DFT results

Mo2W2Se7S (space group No. 8), -1.5% uniaxial deformation along [001]
functional: r2SCAN+D3(BJ)
remark: without LO-TO splitting
highest phonon wavenumber at q = 0 (without LO–TO splitting): 415 cm⁻¹

VAg (space group P4/nmm), at 16 GPa
functional: DFT (PBEsol)
remark: without LO-TO splitting
highest phonon wavenumber at q = 0 (without LO–TO splitting): 295 cm⁻¹

YTi2TaO8 (space group I-4m2)
functional: DFT (PBEsol)
remark: without LO-TO splitting
highest phonon wavenumber at q = 0 (without LO–TO splitting): 889 cm⁻¹

PbZn3S2Se2 (space group No. 6), in the HgZn3S2Se2 lattice
functional: hybrid DFT (HSE06)
remark: without LO-TO splitting
highest phonon wavenumber at q = 0 (without LO–TO splitting): 353 cm⁻¹